First-principles data

hexagonal YAl$_3$ (P6$_3$/mmc), vacant aluminum site ($\mathrm{Va_{Al}}$); r²SCAN (remark: not checked against measurements); activation volume of migration in the basal plane: 6.9 Å³; Vineyard attempt frequency in the basal plane: 24 THz; magnitude of the imaginary frequency at the saddle point for basal-plane migration: 4.7 THz